Formula, Space group, System, Theory, Surface energy σ [J/m^2]
(010) HfZr2NiRh2Al3 surface, "Amm2, #38", Zr termination above Rh, r2SCAN, 2.17